First-principles data

1. Sc6Sb5Se in C2/m: DFT (r2SCAN) density of states within about 0.4 eV of the Fermi energy 0.262 states/eV per atom
2. trigonal ordered Sc0.25In0.5Al0.25N in P3m1, point defect Sc_In^0 (site 1 of 2), 32-atom cell: hybrid DFT (HSE06) computed maximum bandgap in the neighbourhood of the Fermi energy 2.221 eV, computed gap between the highest occupied and lowest unoccupied levels 2.221 eV
3. tetragonal Ga2FeRu4Mg in P4/mmm: PBEsol+DMFT (remark: not the ground state) max. long-lived d moment (PM state) 2.322 Bohr magnetons, largest instantaneous d-shell magnetic moment 2.628 Bohr magnetons
4. monoclinic ordered InP0.5Sb0.5 in Pm, point defect v_P^0 (site 2 of 3), 24-atom cell, from the pure elements: hybrid DFT (HSE06) (remark: doubtful: it includes the strain energy of another functional's geometry) E_f 2.65 eV
5. rhombohedral InBi2ScO6 in R3: DFT (PBEsol) elastic stiffness c13 59.69 GPa, elastic stiffness c33 130.1 GPa, elastic stiffness c44 42.81 GPa, Poisson's ratio ν_H in the Hill approximation 0.325
6. K2H2FeOF5 in C2/c, Sr substituting for K, 1 in 8: DFT (PBEsol) M_tot per cell 19 Bohr magnetons, largest on-site spin moment 3.916 Bohr magnetons
7. monoclinic MnS6F2 in C2/m, freestanding sheet, 1 layer: rVV10 (remark: not the ground state) valence band maximum below the vacuum level 4.98 eV
8. monoclinic Ni8Co4FeMn in Cm: MEAM (force field) incompressibility 200 GPa
9. tetragonal Sn4Ir4Sr3 in I-42m, point defect Sn_Ir^0, 33-atom cell: vdW-DF-C09 density of states within about 0.4 eV of the Fermi energy 0.348 states/eV per atom
10. tetragonal AlFe2Mn in I4/mmm, point defect Bi_Mn, 1 in 8: DFT-LDA M_tot per cell 2.011 Bohr magnetons, largest on-site spin moment 2.101 Bohr magnetons
11. RuCoGaGe in F-43m, (110) surface, 8.3 Å film: SevenNet-0 (machine-learned potential) γ_surf 1.01 J/m2
12. Co4Ni5 in I4/mmm, (100) surface, 3.7 Å film: DFT-LDA net magnetic moment μ 1.17 Bohr magnetons per atom